When PbSiO4 [C222_1, #20] is calculated with HSE06 (remark: doubtful: it includes the strain energy of another functional's geometry), the formation energy per atom is -1.69 eV/atom.
When Ti3Ta3Al2C4 [P-3m1, #164] is calculated with r2SCAN, the formation energy per atom is -0.81 eV/atom.
When RaPdBr6 [R-3m, #166] is calculated with optB86b-vdW, the formation energy per atom is -1.26 eV/atom.
We ran LDA on Au3In2GaO6 [C2/m, #12] (remark: doubtful: it includes the strain energy of another functional's geometry) and found that its formation energy per atom is -1.31 eV/atom.
We ran HSE06 on ZrGaZn2 [I4/mmm, #139] and found that its formation energy per atom is -0.23 eV/atom.
We ran WC on MgZn2Se3 [Cm] and found that its formation energy per atom is -0.82 eV/atom.
We ran optB86b-vdW on CaHfSb2 [R3m, #160] (remark: doubtful: it includes the strain energy of another functional's geometry) and found that its formation energy per atom is -0.71 eV/atom.
When Sn3S5Se [P3m1, #156] is calculated with HSE06+D3(BJ), the formation energy per atom is -0.28 eV/atom.
We ran PET-OMAD-S (machine-learned potential) on MgTiRhTl [F-43m] and found that its formation energy per atom is -0.19 eV/atom.
We ran r2SCAN on Pb5HgSe4Te2 [P-6m2, #187] and found that its formation energy per atom is -0.40 eV/atom.
When NbCo4Al5 [P4/mmm, #123] is calculated with MACE-MPA-0 (machine-learned potential), the formation energy per atom is -0.55 eV/atom.
When Sc2GaN3 [Pmmm] is calculated with LDA (remark: doubtful: it includes the strain energy of another functional's geometry), the formation energy per atom is -1.66 eV/atom.
We ran RPA@r2SCAN on AuSbAs [P3m1] and found that its formation energy per atom is 0.07 eV/atom.
When RaCd2Sb2 [P-3m1] is calculated with r2SCAN, the formation energy per atom is -0.64 eV/atom.
When La6As2PSb3 [C2/m, #12] is calculated with MS2 (remark: doubtful: it includes the strain energy of another functional's geometry), the formation energy per atom is -1.46 eV/atom.
We ran PBEsol+D3(BJ) on AgPbBr3 [Pm, #6] (remark: doubtful: it includes the strain energy of another functional's geometry) and found that its formation energy per atom is -0.74 eV/atom.
We ran r2SCAN+D3(BJ) on LaAuZn2Al [Imm2, #44] and found that its formation energy per atom is -0.56 eV/atom.
We ran PBEsol on NaAgPtH6 [P312] and found that its formation energy per atom is -0.15 eV/atom.
When A15 V3Pd is calculated with r2SCAN, the formation energy per atom is -0.14 eV/atom.
We ran SevenNet-l3i5 (machine-learned potential) on Y6Zn3Al2Ga [Immm, #71] and found that its formation energy per atom is -0.45 eV/atom.
We ran HSE06 on Au2ZnGeS4 [I-4] and found that its formation energy per atom is -0.31 eV/atom.
We ran r2SCAN-L on IrPt [Pmma, #51] and found that its formation energy per atom is 0.18 eV/atom.
We ran rev-vdW-DF2 on Ca3Sn2PbSe6 [C2/m] and found that its formation energy per atom is -1.29 eV/atom.
When BaPbTe2 [R-3m, #166] is calculated with LDA, the formation energy per atom is -1.04 eV/atom.
We ran AM05 on FeNi3B2 [Fmm2, #42] (remark: not the ground state; doubtful: it includes the strain energy of another functional's geometry) and found that its formation energy per atom is -0.32 eV/atom.
We ran LDA on La3AuN3 [P4/mmm] (remark: doubtful: it includes the strain energy of another functional's geometry) and found that its formation energy per atom is -1.39 eV/atom.
We ran TM on Ba2NiSbO6 [Fm-3m] and found that its formation energy per atom is -2.07 eV/atom.
When KRbCl2F2 [Cmcm, #63] is calculated with r2SCAN, the formation energy per atom is -2.00 eV/atom.
When TaNbW10 [P-1, #2] is calculated with r2SCAN+D3(BJ)+SOC (remark: doubtful: it includes the strain energy of another functional's geometry), the formation energy per atom is -0.05 eV/atom.
We ran HSE06 on MnNi5 [Cmmm, #65] and found that its formation energy per atom is -0.20 eV/atom.
We ran r2SCAN on In2Ga5As7 [I-4m2, #119] and found that its formation energy per atom is -0.42 eV/atom.
We ran optB88-vdW on PtNiCuAl3 [P4mm, #99] and found that its formation energy per atom is -0.62 eV/atom.